First-principles data

Formula; Symmetry; Theory; Remark; Magnetic moment [μB/atom]
Li2BeO2; Iba2; r²SCAN; -; 0.00
Nb5Fe9Be2Ga2; P-6m2; r²SCAN; -; 0.27
Pd2CuGa; I4/mmm; r²SCAN; -; 0.00
CsMnZrAsS2; Cmcm; r²SCAN+rVV10; -; 0.00
CdPtCl6; R3; r²SCAN+rVV10; -; 0.00
EuNbO3; Pm-3m; GGA-PBE; -; 1.38
FeCrO3(PO4); P1; r²SCANh; -; 0.00
LuNi3Ga2; P6/mmm; r²SCAN; -; 0.00
LuZnON; P3m1; r²SCAN; -; 0.00
BaMg4GeAs2; R-3m; r²SCAN+rVV10; -; 0.00
Li2MgSb; Fm-3m; GGA-PBE; -; 0.00
spinel mercury chromite; -; r²SCAN+U; -; 0.86
ordered Zr1.5Ti0.5Rh; Fmm2; r²SCAN; -; 0.14
Mn4Fe3Nb3O20; Cmmm; r²SCAN+U; the magnetic order is undecided; 0.10
Ca4P2Te; C2/m; HSE; -; 0.00
K2GeBr6; Fm-3m; r²SCAN+rVV10; -; 0.00
Gd4Ni4Si7; Cmcm; r²SCAN; the magnetic order is undecided; 0.00
Lu3Hf4Nb3O20; C2/c; r²SCANh; -; 0.00
HfO2; P21212; r²SCAN; -; 0.00
YCo3B; Pm-3m; r²SCAN; -; 0.00
BaRuP; P4/nmm; r²SCAN+rVV10; -; 0.00
MgPt(CN)6; Fm-3m; r²SCAN+rVV10; -; 0.00
Na2RuO3; C2/m; r²SCAN; -; 0.00
Na2Pb2Fe5O11; P1; r²SCAN+rVV10; -; 0.20
Ba2Cu3O6; Pmmm; r²SCAN; -; 0.09
ordered Ba0.5Sr0.5TiO3; C2221; r²SCAN; -; 0.00
lutetium nickelate perovskite; P21/c; r²SCAN+U; -; 0.20
Cr2AsO6; P42/mnm; r²SCAN; -; 0.56
CaIr2Si2; I4/mmm; r²SCAN; -; 0.00
Ba3Tm2O6; R3; r²SCAN; 4f moments left out; 0.00
thallium indium diselenide; I4/mcm; HSE06+D3; -; 0.00
CdPdF6; R-3; r²SCAN; -; 0.00